Computed values

| compound | system | theory | remark | result |
|---|---|---|---|---|
| cubic CdS(110)/tetragonal AlInP$_2$(100) [zincblende (110)] junction | - | r2SCAN+rVV10 with HSE06 band edges | not checked against measurements | valence band discontinuity ΔE$_v$ (positive if higher in CdS) -0.91 eV; conduction band discontinuity ΔE$_c$ (positive if higher in CdS) -0.99 eV |
| trigonal HfTe$_2$(0001) on top of rhombohedral ScAlCO(01$\bar{1}$2) | - | r2SCAN+rVV10 | - | shortest distance across the interface 2.87 angstrom; interface dipole barrier 1.31 eV |
| MoTl on amorphous Al2O3 | - | r2SCAN with HSE06 band edges | a learned potential made the glass; doubtful | Schottky barrier Φ$_p$ 4.405 eV |
| CuZn(110) in contact with SnO2-terminated BaSnO$_3$(001) | - | r2SCAN+rVV10 | - | equilibrium interface separation d$_{eq}$ 2.00 angstrom |
| junction between Ba$_{0.5}$Pb$_{0.5}$Hf$_{0.5}$Ti$_{0.5}$O$_3$ and SrSnO$_3$, coherently strained to (001)-oriented K$_{0.5}$Na$_{0.5}$NbO$_3$ | - | a dielectric-dependent hybrid + SOC | - | valence band discontinuity ΔE$_v$ (positive if higher in Ba$_{0.5}$Pb$_{0.5}$Hf$_{0.5}$Ti$_{0.5}$O$_3$) 1.569 eV; computed band gap E$_g$ of Ba$_{0.5}$Pb$_{0.5}$Hf$_{0.5}$Ti$_{0.5}$O$_3$ 3.446 eV; computed band gap E$_g$ of SrSnO$_3$ 4.605 eV |
| monoclinic ZrSe$_3$(001) on top of hexagonal BN(0001) | - | r2SCAN+rVV10 | - | work of separation 0.31 J/m²; shortest distance across the interface 3.50 angstrom; interface dipole barrier 0.18 eV |
| tetragonal BaTe$_3$(001)/monoclinic Al$_2$O$_3$(100) junction | - | r2SCAN+rVV10 with HSE06 band edges | - | valence band discontinuity ΔE$_v$ (positive if higher in BaTe$_3$) 1.44 eV; conduction band discontinuity ΔE$_c$ (positive if higher in BaTe$_3$) -3.82 eV |
| rhombohedral BaTiO$_3$(11$\bar{2}$0)/orthorhombic Sc$_2$Se$_3$(001) junction | - | r2SCAN+rVV10 with HSE06 band edges | - | valence band discontinuity ΔE$_v$ (positive if higher in BaTiO$_3$) -2.25 eV; conduction band discontinuity ΔE$_c$ (positive if higher in BaTiO$_3$) 0.17 eV |
| YGe in contact with AlAs(110) | - | DFT-r2SCAN | - | areal energy density of the interface -0.40 J/m² |
| largely disordered Sr$_3$Be deposited on a-HfO$_2$, interfacial oxygen 7 nm⁻² | - | DFT-r2SCAN | a learned potential made the glass; this method failed its lab check | effective gate work function φ$_m$,eff 3.204 eV |
| R-3m PtCoO2(0001) on P63mc AlN(11-20) | - | r2SCAN+rVV10 | - | shortest distance across the interface 2.09 angstrom; interface dipole barrier 0.21 eV |
| cubic TiN(100) on top of hexagonal MoP(10$\bar{1}$1) | - | r2SCAN+rVV10 | - | work of separation 2.32 J/m²; shortest distance across the interface 2.25 angstrom; contact potential difference -1.62 eV |
| Sr3Mo on amorphous SiO2 | - | r2SCAN with HSE06 band edges | a learned potential made the glass; doubtful | Schottky barrier Φ$_p$ 6.172 eV |
| Fd-3m ZnRh2O4(110) on Pnma LaInO3(001) | - | r2SCAN+rVV10 with HSE06 band edges | - | valence band discontinuity ΔE$_v$ (positive if higher in ZnRh$_2$O$_4$) 1.10 eV; conduction band discontinuity ΔE$_c$ (positive if higher in ZnRh$_2$O$_4$) -0.31 eV |
| cubic CdS(110)/tetragonal CdSnAs$_2$(110) junction | - | r2SCAN+rVV10 with dielectric-dependent hybrid r2SCAN band edges | not checked against measurements | valence band discontinuity ΔE$_v$ (positive if higher in CdS) -1.59 eV; conduction band discontinuity ΔE$_c$ (positive if higher in CdS) 0.83 eV |
| hexagonal NbSi$_2$(10$\bar{1}$0) on top of tetragonal AlInP$_2$(112) [zincblende (110)] | - | r2SCAN+rVV10 | - | shortest distance across the interface 2.31 angstrom; interface dipole barrier -1.19 eV |
| CuTe in contact with 3C-SiC(100) | - | r2SCAN with HSE06 band edges | this method failed its lab check | Schottky barrier Φ$_n$ 0.07 eV; Schottky barrier Φ$_p$ 2.15 eV |
| NiSi(212)/Si(001) interface with interstitial F | 1.69×10¹⁴ per cm² | DFT-HSE06 | another sort of site lies lower; a lone dopant may differ; an idealized interface; the same calculation in r2SCAN failed its lab check | Φ$_{Bn}$ 0.87 eV; p-type Schottky barrier height 0.28 eV |
| junction between MgSeTe (Te content 25%) and AlSb, coherently strained to (110)-oriented InAs | - | HSE06 + SOC | this method failed a lab check: barrier for electrons | conduction band discontinuity ΔE$_c$ (positive if higher in AlSb) 0.317 eV |
| ZrN(100)/ML arsenene contact | - | r2SCAN+rVV10 | the sheet didn't stay whole | unrelaxed separation energy per unit area 1.421 J/m²; interfacial separation d$_{int}$ 2.91 angstrom; WF of the contact 2.212 eV; change in E$_{vac}$ after adding the 2D layer 1.633 eV |
| Ta$_3$B$_4$ in contact with Cd$_2$SeTe(001) | - | DFT-r2SCAN | - | areal energy density of the interface 1.38 J/m² |
| Cu$_3$Au(111) in contact with β-gallia-structured Ga$_2$O$_3$(100) | - | r2SCAN+rVV10 | this method failed a lab check: a work of adhesion's change between two substrates | work of separation 0.69 J/m²; work of adhesion (lesser of the work of separation and twice the metal surface energy) 0.69 J/m²; wetting angle 125 degrees |
| B2 SmRh(110) on top of rhombohedral Ga$_7$Te$_{10}$(01$\bar{1}$2) | - | r2SCAN+rVV10 | this method failed a lab check: work of separation | work of separation 1.84 J/m² |
| Ta$_2$Co in contact with GaN(0001) | - | DFT-r2SCAN | - | areal energy density of the interface 0.87 J/m² |